Computed values

a-HfO2 slab with 6.7 surface OH per nm², inhibitor layer of imidazole (bound by imidazole + OH* → C3H3N2* + H2O), surface cell area 1.19 nm², 0.8 molecules nm⁻² by r²SCAN+rVV10 (remark: one patch of a glass that a learned potential made) → average N-Hf bond length to the surface 2.19 Å, mean Bader charge summed over the atoms of a molecule's largest adsorbed fragment -0.73 e, change in the cell's dipole moment from the uninhibited surface (positive if its positive end points outward) -0.26 e Å